a-InZnO (In:Zn = 1:3), 12 O atoms (those within 4 Å of the defect) at an O vacancy (charge +2; the missing O was bonded to 4 Zn; nearest metals Zn at 1.5 Å, Zn at 1.9 Å, Zn at 2.8 Å, Zn at 2.9 Å and Zn at 3.0 Å)
functional: r²SCAN
remark: not checked against measurements; a learned potential made the glass; includes a lasting rearrangement of the glass; without the cell's charged background, about 0.2 eV higher per unit of positive charge
average initial-state O 1s core-level binding energy shift relative to the same atoms in the defect-free structure: 0.25 eV